{"formula": "one Au atom on free-standing monolayer 1H-WSe2 with two Se vacancies, one in each face and as close as they can be", "xc": "HSE06+rVV10 on r²SCAN+rVV10 geometries", "remark": "the same calculation in r2SCAN+rVV10 missed its lab check", "depth of the deepest binding site below the free-atom energy (positive if bound) [eV]": 2.84, "E_TS (through-sheet penetration, free atom = 0) [eV]": -0.47, "ΔE_min (ref. adatom on pristine sheet) [eV]": -2.03, "ΔE_TS for passing through the sheet (ref. adatom on pristine sheet) [eV]": 0.34}
{"formula": "(100)-oriented CaO with a clean surface", "case": "reaction Ca* + AlCl3(g) → [1 Al in Ca's place, with 1 Cl adsorbed]* + CaCl2(g) at a top Ca atom (originally bonded to 5 O), 1.37 nm² cell", "xc": "ωB97M-V//r²SCAN+rVV10", "remark": "not checked against measurements", "reaction energy of the conversion [eV]": -1.15}
{"formula": "Cl2 adsorbed on bare α-Al2O3(0001)", "case": "coverage 0.73 per nm², reacted: split into Cl (on O) and Cl (on Al), 1 Cl-Cl bond opened", "xc": "rev-vdW-DF2//r²SCAN+rVV10", "remark": "not checked against measurements; other products may be lower", "reactive adsorption energy from the gas (negative if exothermic) [eV]": -0.79}
{"formula": "Hf5Sn4", "sg": "P63/mcm", "case": "r2SCAN structure", "xc": "HSE06 + Boltzmann transport with a constant relaxation time", "remark": "the same calculation in r2SCAN missed its lab check on Hall coefficients for a constant mean free path; so anisotropic that a polycrystal's value can lie far from the mean", "initial slope dρ_H/dB of the ordinary Hall resistivity for B ∥ a at 295 K (negative if electron-like) [×10⁻¹⁰ m³/C]": 2.14, "weak-field ordinary Hall constant at 295 K for a c-axis field (positive if hole-like) [×10⁻¹⁰ m³/C]": 0.837, "ordinary Hall coefficient R_0 in the weak-field limit at 295 K, averaged over directions (negative for electron-like carriers) [×10⁻¹⁰ m³/C]": 1.71}
{"formula": "In-Ga-O in the amorphous phase (In:Ga at. ratio 2:1)", "case": "In atom (bonded to 6 O; 3.26 Å from the defect) at an O vacancy (charge +2; the missing O was bonded to 1 In and 2 Ga; nearest metals Ga at 2.1 Å, In at 2.4 Å, Ga at 2.6 Å, In at 3.3 Å and In at 3.3 Å)", "xc": "HSE06 on r²SCAN geometries", "remark": "such values missed their lab check, which had only other elements; a learned potential made the glass", "quadrupole coupling constant C_Q of ¹¹⁵In [MHz]": 236}
{"formula": "Si(111), with one Cl on each top Si atom", "case": "etch step (*Si)2SiCl2 + F(g) → (*Si)SiCl2F + *Si• (F• breaking the Si-Si back bond; once the site has reacted with 1 Cl2), 1.15 nm² cell", "xc": "r²SCAN+rVV10", "remark": "not checked against measurements; an adsorbed atom starts beneath the surface; includes the strain of a crowded layer; other bonds change too", "E(product) − E(separated reactants) [eV]": -4.91}
{"formula": "gas-phase dissociative ionization e⁻ + SiMe3(nBu) → SiMe2(nBu) + CH3⁺ + 2 e⁻", "xc": "ωB97M-V//ωB97X-D3(BJ)", "remark": "not checked against measurements", "0 K thermochemical threshold energy [eV]": 13.78}
{"formula": "the gas-phase dissociative ionization e⁻ + CrO(OH) → Cr(OH) + O⁺ + 2 e⁻", "xc": "ωB97M-V//ωB97X-D3(BJ)", "remark": "not checked against measurements", "0 K thermochemical threshold energy [eV]": 18.88}